At the OFR2 level, a neutral Ti vacancy defect (Vac_Ti) (site 2 of 3) in ZrTi₃C₂Se₂ (#156) (32-atom cell, from the pure elements) (remark: doubtful: it includes the strain energy of another functional's geometry) shows an E_f of 4.2 eV. At the HSE level, the (111) facet of Pt₃In₈Ga (#221) (3.7 Å film) shows a work function of 4.1 eV. According to GGA-PBEsol, a neutral Ti vacancy defect (Vac_Ti) (next to 4 Ti and 12 Zn) in ZrTi₃Zn₈ (#156) (36-atom cell) has a density of states N(E) averaged over approximately E_F ± 0.4 eV of 0.727 states/eV per atom, a spin polarisation of the electronic states near the Fermi level of -10.18 %, a net spin magnetization integrated over the cell of 11.18 μB and a maximum site-projected spin moment of 1.138 μB. According to HSE, a neutral Mg vacancy defect (Vac_Mg) (site 3 of 3) in Mg₅Ni₃O₈ (#166) (32-atom cell) has a computed energy separation between the highest filled and lowest empty states of 1.694 eV, a net spin magnetization integrated over the cell of 10 μB and a maximum site-projected spin moment of 1.701 μB.